First-principles data

[G₀W₀@HSE06] As2 Hg1 O6 in P-31m, trigonal, start: HSE06: min. E_g^dir (G0W0, HSE06 start) = 4.37 eV, minimum direct gap minus fundamental gap (G0W0 on HSE06) = 0.77 eV
[G₀W₀@HSE06] Pm2O3 in Ia-3, start: HSE06 (remark: 4f levels left out): min. E_g^dir (G0W0, HSE06 start) = 6.11 eV, minimum direct gap minus fundamental gap (G0W0 on HSE06) = 0.04 eV
[G₀W₀@HSE06] Pb2 Sb2 Te5 in P-3m1, trigonal, start: HSE06: min. E_g^dir (G0W0, HSE06 start) = 0.56 eV, minimum direct gap minus fundamental gap (G0W0 on HSE06) = 0.00 eV
[G₀W₀@HSE06] K1 Na2 Sb1 in Fm-3m, cubic, start: HSE06: min. E_g^dir (G0W0, HSE06 start) = 2.05 eV, minimum direct gap minus fundamental gap (G0W0 on HSE06) = 0.00 eV [measured: band gap 1.0 eV (cubic, AlCu2Mn type, p-type)]